{"compound": "[Ir(OH)5(H2O)]⁻ in aqueous solution", "system": "doublet state, octahedral geometry", "method": "B3LYP-D4/C-PCM with no outer waters", "shortest bond length from Ir to hydroxide [Å]": 1.993, "longest bond length from Ir to hydroxide [Å]": 2.003, "bond length from Ir to water [Å]": 2.142}